Computed values

Compound & Symmetry & System & Theory & Electron affinity [eV] \\
\hline
Y$_2$HfO$_5$(110) surface & Cmcm, #63 & terminated by 2 O, with O beneath, from the bulk band edges & DFT-HSE06 & 1.06 \\